δ-ZnAu2(CN)4 (space group C2/c)
functional: r2SCAN with spin–orbit coupling
r2SCAN+SOC band gap: 2.88 eV

CdClSe (space group P2/m, monoclinic)
functional: r2SCAN with spin–orbit coupling
r2SCAN+SOC band gap: 1.74 eV